Calculated properties

PdSeO4 (C2/c), (021) surface, ending in O over half a plane of Pd and Se by r²SCAN → work function 7.28 eV
Sr$_4$Bi$_3$ (310) (I$\bar{4}$3d), outermost layer a half layer of Sr, subsurface Bi by r2SCAN+rVV10 → work function 3.43 eV
UCuGa (0001) (P6$_3$/mmc), outermost layer CuGa, subsurface U by r²SCAN → work function 4.55 eV
YbNi$_4$Au (100) (F$\bar{4}$3m), outermost layer 2 Ni, subsurface Yb by r²SCAN → work function 4.31 eV
ScSi (Pnma), (210) surface, ending in Si over Sc by r²SCAN → work function 4.14 eV
Y$_2$Ni$_2$In (110) (P4/mbm), outermost layer Y, subsurface 2 In by r²SCAN → work function 3.38 eV
skutterudite BaPt$_4$Ge$_{12}$ (100), outermost layer 3 Ge (out of 4 Ge), subsurface 4 Pt by r²SCAN → work function 4.53 eV
V$_4$MoFe (001) (P4/mmm), outermost layer V, subsurface V and Mo by r²SCAN → work function 3.39 eV
ZrTi$_4$N (100) (C2/c), outermost layer Ti, subsurface Ti and N by r²SCAN → work function 3.53 eV
Nb$_2$Cr$_2$C$_3$ (100) (C2/m), outermost layer C, subsurface Nb by r²SCAN → work function 5.40 eV
dichromium nitride (10$\bar{1}$0) (P$\bar{3}$1m), outermost layer a half layer of Cr$_2$N, subsurface Cr$_2$N and Cr$_2$N by r²SCAN → work function 3.78 eV; vs measured: Cr2N (P-31m): work function = 3.45 eV (film, 298 K, ion-plasma coating on steel, glow-discharge cleaned, contact potential difference)
NiCu$_2$Zn$_5$ (001) (I4/mmm), outermost layer a half layer of Zn, subsurface NiZn by r²SCAN → work function 4.20 eV